| Crystal | Symmetry | Method | Result |
|---|---|---|---|
| antifluorite Mg₂C | - | DD-r2SCANH | computed smallest direct gap 2.604 eV |
| monoclinic PbSrBa₂S₄ | No. 10 | AM05 | computed band gap E_g 2.2 eV |